First-principles data

Calculations on SrMgCu2H6 in C2/c with r²SCAN yield a r2SCAN band gap without spin-orbit coupling of 1.48 eV. Calculations on CsAtBr4 in C2/c with r²SCAN yield a r2SCAN band gap without spin-orbit coupling of 2.19 eV. With r²SCAN, we obtain for Ag2SnTe2 in Pm a r2SCAN band gap without spin-orbit coupling of 0.44 eV. With r²SCAN, we obtain for SrCu4S3 in Cmcm a r2SCAN band gap without spin-orbit coupling of 0.19 eV. With r²SCAN, we obtain for C4H32Ca3O26P2 in P-1 a r2SCAN band gap without spin-orbit coupling of 5.53 eV. With r²SCAN, we obtain for Ba2Mg2B2TeO10 in Cmce a r2SCAN band gap without spin-orbit coupling of 4.00 eV. With r²SCAN, we obtain for SrCuScSe3 in P21/m a r2SCAN band gap without spin-orbit coupling of 0.63 eV. With r²SCAN, we obtain for FrLa3F10 in Fm-3m a r2SCAN band gap without spin-orbit coupling of 7.12 eV. With r²SCAN, we obtain for NaIrPbH6 in F-43m a r2SCAN band gap without spin-orbit coupling of 2.33 eV. Calculations on Li2Cd(CO3)2 in R-3 with r²SCAN yield a r2SCAN band gap without spin-orbit coupling of 3.95 eV. With r²SCAN, we obtain for Rb2YGaCl6 in R-3 a r2SCAN band gap without spin-orbit coupling of 3.81 eV. With r²SCAN, we obtain for C18H15CrNO3 in P-1 a r2SCAN band gap without spin-orbit coupling of 3.14 eV. With r²SCAN, we obtain for strontium hexafluorozirconate in Fm-3m a r2SCAN band gap without spin-orbit coupling of 7.80 eV. Calculations on Cd2Br3F in C2/m with r²SCAN yield a r2SCAN band gap without spin-orbit coupling of 3.44 eV. Calculations on Ba2SnO2Se2 in I4/mmm with r²SCAN yield a r2SCAN band gap without spin-orbit coupling of 0.49 eV. Calculations on Zn2Ti2SnO7 in Cmcm with r²SCAN yield a r2SCAN band gap without spin-orbit coupling of 2.80 eV. Calculations on LiBeN in P21/c with r²SCAN yield a r2SCAN band gap without spin-orbit coupling of 3.25 eV. Calculations on ullmannite-type IrSbS with r²SCAN yield a r2SCAN band gap without spin-orbit coupling of 1.72 eV. With r²SCAN, we obtain for KLiP2O6 in C2/c a r2SCAN band gap without spin-orbit coupling of 6.17 eV. Calculations on Mg3Al14O24 in Cm with r²SCAN yield a r2SCAN band gap without spin-orbit coupling of 5.41 eV. With r²SCAN, we obtain for AuRhO2 in P63/mmc a r2SCAN band gap without spin-orbit coupling of 0.72 eV. With r²SCAN, we obtain for Cs3Cd2PaO6 in P-3m1 a r2SCAN band gap without spin-orbit coupling of 1.99 eV. With r²SCAN, we obtain for CsRb(SH)2 in Pm a r2SCAN band gap without spin-orbit coupling of 3.66 eV. Calculations on caesium tetrachlorogallate in Pnma with r²SCAN yield a r2SCAN band gap without spin-orbit coupling of 5.27 eV.